DFT results

monoclinic Sr₈PtGa₂ (C2/m) / r2SCAN+rVV10 / V_zz at the Pt nucleus -7.06 ×10²¹ V/m² / EFG asymmetry parameter η at the Pt site 0.34 / V_zz at the Ga nucleus 3.12 ×10²¹ V/m² / EFG asymmetry parameter η at the Ga site 0.25 / magnitude of the Ga quadrupole coupling constant 12.9 MHz / maximum gallium nuclear quadrupole resonance (NQR) frequency 6.51 MHz
cubic In₇IrTaO₈ (F4̄3m) / r2SCAN / magnetization M 0.00 μB per atom
tetragonal BaRh₂P₂ (I4/mmm) / r2SCAN / combined compliance S11 + S12 (0 K) 5.21 1/TPa / s13(0 K) -2.36 1/TPa
cubic MnCoRuAl (F4̄3m) / r2SCAN+SOC / Mn orbital magnetic moment (spin quantization axis along [1 1̄ 1]) 0.019 Bohr magnetons / Co orbital magnetic moment (spin quantization axis along [1 1̄ 1]) 0.037 Bohr magnetons / Al orbital magnetic moment (spin quantization axis along [1 1̄ 1]) -0.002 Bohr magnetons / Mn orbital magnetic moment (spin quantization axis along [110]) 0.020 Bohr magnetons / Co orbital magnetic moment (spin quantization axis along [110]) 0.039 Bohr magnetons
rhombohedral lanthanum aluminum oxide, Ca_{La}–Ca_{La} complex / HSE06 (remark: the host may rearrange around Ca_La–Ca_La(0)) / (0/2-) transition level above the valence band 0.63 eV / (0/2-) transition level below the conduction band 4.83 eV
Fe₀.₆B₀.₂₈Ni₀.₁₂ metallic glass / r2SCAN (remark: a learned potential made the glass; the density missed its lab check) / mean coordination by solid-angle shells 11.925 / mean bond length by solid-angle shells 2.407 Å
monoclinic Cu₆Sn₅ (C2/c), neutral V_{Sn}, 4e site (0, 0.8, 0.25), under Sn-rich conditions / r2SCAN (remark: ends as Cu on Sn's site, 4.7 Å from a vacancy of Cu) / ΔE_f 0.52 eV
rhombohedral Sc₂(CN₂)₃ (scandium carbodiimide) (R3̄c), Scᵢ, chemical potentials set by the host's decomposition products / r2SCAN with HSE06 band edges (remark: further charges may be stable) / defect formation energy of the +1 charge state for E_F at the valence band edge 0.07 eV
MoCr10C3 (Fm-3m) / r2SCAN+SOC / orbital magnetic moment of molybdenum with spins along [1 −0.76 0.31] -0.007 Bohr magnetons / orbital magnetic moment of molybdenum with spins along [−0.40 −0.11 1] -0.008 Bohr magnetons
tetragonal Cs₂PdI₂Cl₄ (I4/mmm) / r2SCAN+rVV10 shifted to the HSE06 gap / refractive index at 589 nm 2.46
Au (I4/mmm), 197Au Mössbauer spectrum / r2SCAN / quadrupolar splitting for Au -0.50 mm/s / V_zz at the Au nucleus -4.67 ×10²¹ V/m² / EFG asymmetry parameter η at the Au site 0.00
ilmenite-type LiNbO3 (R-3), Li on Nb's site / r2SCAN with HSE06 band edges (remark: further charges may be stable) / unpaired electron number in the q = -1 state 1
monoclinic Na₂Mn₂SnS₆ (C2/m) / r2SCAN / Curie-Weiss temperature θ_CW -127 K
orthorhombic Bi₂W₂O₉ (Pbcn), electrons / r2SCAN+SOC / max. power factor/τ (T = 300 K) 8.3 ×10¹⁰ W/(m K² s) / max. power factor/τ (T = 600 K) 16 ×10¹⁰ W/(m K² s) / max. power factor/τ (T = 900 K) 26 ×10¹⁰ W/(m K² s)
orthorhombic Y₂RhAuIn₄ (Amm2), 197Au Mössbauer spectrum / r2SCAN / quadrupolar splitting for Au 1.48 mm/s / V_zz at the Au nucleus 13.6 ×10²¹ V/m² / EFG asymmetry parameter η at the Au site 0.41
Pd6AuSb (P-6m2), 197Au Mössbauer spectrum / r2SCAN / quadrupolar splitting for Au 0.28 mm/s / V_zz at the Au nucleus 2.64 ×10²¹ V/m² / EFG asymmetry parameter η at the Au site 0.00